crystal & space group & system & functional & mean width of the phonons, as a share of their frequency, in r2SCAN+U at 300 K [%] & share of the lattice thermal conductivity that is tunnelling between modes at 300 K by the Boltzmann equation in r2SCAN+U [%] \\
\hline
AlWOF5 & I4/m & temperature: 300 & Boltzmann equation in r²SCAN+U & 3.0 & 7.54 \\
nickel oxide (Ni$_7$O$_{10}$) & P2/m & temperature: 300 & Boltzmann equation in r²SCAN+U & 0.9 & 2.85 \\